{"compound": "ordered Ge0.75Sn0.25", "space_group": "P63mc, no. 186", "method": "PBE", "remark": "without LO-TO splitting", "highest Γ-point phonon frequency [1/cm]": 252}
{"compound": "ordered PbSe0.25S0.75", "space_group": "Pm-3m, no. 221", "system": "biaxial ε∥ = +1.2%, (001) plane", "method": "PBE", "remark": "without LO-TO splitting", "highest Γ-point phonon frequency [1/cm]": 106}
{"compound": "Fe4Co3Ni", "space_group": "Cmmm, no. 65", "method": "EAM (force field)", "remark": "without LO-TO splitting", "highest Γ-point phonon frequency [1/cm]": 295}
{"compound": "Ca2ZrTiO6", "space_group": "Amm2, no. 38", "system": "same cell size and shape as Pb2ZrTiO6", "method": "PBE", "remark": "without LO-TO splitting", "highest Γ-point phonon frequency [1/cm]": 790}
{"compound": "GeTiO2Te", "space_group": "I4mm, no. 107", "method": "MACE-MPA-0 (machine-learned potential)", "remark": "doubtful: it relaxed to a cell whose proportions differ from the given one's by over 8%; without LO-TO splitting", "highest Γ-point phonon frequency [1/cm]": 491}
{"compound": "strontium stannate", "space_group": "Imma, no. 74", "system": "(001) biaxial strain, ε∥ = -4.5%, ε⊥ = 0", "method": "PBEsol", "remark": "without LO-TO splitting", "highest Γ-point phonon frequency [1/cm]": 834}
{"compound": "Zr2Ni", "space_group": "I4/mcm, no. 140", "method": "EAM (force field)", "remark": "without LO-TO splitting", "highest Γ-point phonon frequency [1/cm]": 263}
{"compound": "MgAl", "space_group": "R-3m, no. 166", "system": "uniaxial strain ε = -3% along [1-100]", "method": "PBEsol", "remark": "without LO-TO splitting", "highest Γ-point phonon frequency [1/cm]": 305}